{"formula": "BeNiAl4O8", "sg": "R-3m", "xc": "r2SCAN+U", "bulk modulus [GPa]": 219}
{"formula": "LiAlTe2", "sg": "P-4m2", "xc": "r2SCAN+rVV10", "bulk modulus [GPa]": 34}
{"formula": "NiCr2O7", "sg": "Cmcm", "xc": "r2SCAN+U+rVV10", "bulk modulus [GPa]": 20}
{"formula": "K2InCr2HfSe8", "sg": "C2/m", "xc": "r2SCAN meta-GGA", "bulk modulus [GPa]": 39}